Calculated properties

Calculations on a thin (110)-oriented layer of PdPtSc2 (approximately 9 Å thick, with Li on the outermost Pd sites) with GGA-PBEsol yield a mean NN distance of 2.720 angstrom, a thickness between the outermost atoms of 7.193 angstrom and a nearest-neighbor distance between a substituted site and the rest of the film of 2.900 angstrom.

Calculations on the tetragonal LaBa3O4 (100) surface in I4/mmm (5.4 Å slab) with r2SCAN meta-GGA yield a mean NN distance of 2.419 angstrom, a slab thickness d between the centres of the outermost atoms of 3.144 angstrom and a shortest interatomic distance d_min of 2.200 angstrom.

With r2SCAN meta-GGA, we obtain for the hexagonal GaNiLa (11-20) surface in P6_3/mmc (6.4 Å slab) a mean NN distance of 2.598 angstrom, a slab thickness d between the centres of the outermost atoms of 4.310 angstrom and a shortest interatomic distance d_min of 2.328 angstrom.

With r2SCAN meta-GGA, we obtain for the tetragonal AlBaGeF (101) surface in P4/nmm (7.7 Å slab) a mean NN distance of 2.527 angstrom, a slab thickness d between the centres of the outermost atoms of 6.755 angstrom and a shortest interatomic distance d_min of 2.473 angstrom.

Calculations on the hexagonal Sn3In (11-20) surface in P-6m2 (9.9 Å slab) with GGA-PBEsol yield a mean NN distance of 3.100 angstrom, a slab thickness d between the centres of the outermost atoms of 7.913 angstrom and a shortest interatomic distance d_min of 3.054 angstrom.

With r2SCAN meta-GGA, we obtain for the (100) surface of Ba3In2Ge2 in Immm (6.7 Å film) a mean NN distance of 3.023 angstrom, a slab thickness d between the centres of the outermost atoms of 4.744 angstrom and a shortest interatomic distance d_min of 2.601 angstrom.

With r2SCAN meta-GGA, we obtain for the rhombohedral Mo6Nb (10-10) surface in R-3 (10.2 Å slab) a mean NN distance of 2.631 angstrom, a slab thickness d between the centres of the outermost atoms of 9.328 angstrom and a shortest interatomic distance d_min of 2.496 angstrom.

Calculations on the monoclinic CuBSSe (010) surface in Cc (3.6 Å slab) with HSE06 hybrid DFT yield a mean NN distance of 1.987 angstrom, a slab thickness d between the centres of the outermost atoms of 3.033 angstrom and a shortest interatomic distance d_min of 1.823 angstrom.

Calculations on a sheet of Pt3TiTeSe7 in Cm (1 layer) with r²SCAN+D3(BJ) yield a mean NN distance of 2.496 angstrom, a thickness between the outermost atoms of 3.168 angstrom, a unit-cell edge length a of 7.319 angstrom and a lattice parameter b of 12.58 angstrom.

Calculations on the tetragonal Bi2Zn2Ba (100) surface in I4/mmm (10.0 Å slab) with r2SCAN meta-GGA yield a mean NN distance of 2.864 angstrom, a slab thickness d between the centres of the outermost atoms of 7.790 angstrom and a shortest interatomic distance d_min of 2.455 angstrom.

Calculations on a (110) film of AuBi (about 10 Å thick, with Pd for the outermost Au) with GGA-PBEsol yield a mean NN distance of 2.775 angstrom, a thickness between the outermost atoms of 7.837 angstrom and a nearest-neighbor distance between a substituted site and the rest of the film of 2.700 angstrom.

With GGA-PBEsol, we obtain for a (110) film of Y3ZnGa2 (about 10 Å thick, with In for the outermost Ga) a mean NN distance of 3.015 angstrom, a thickness between the outermost atoms of 7.634 angstrom and a nearest-neighbor distance between a substituted site and the rest of the film of 3.065 angstrom.